Task: estimate the r2SCAN+rVV10 result for C6H5Cl2NaO4S (space group P21/c).
Answer: formation energy -0.65 eV per atom

Task: estimate the r²SCAN result for K2CuPu3O12 (space group C2/m).
Answer: formation energy -2.22 eV per atom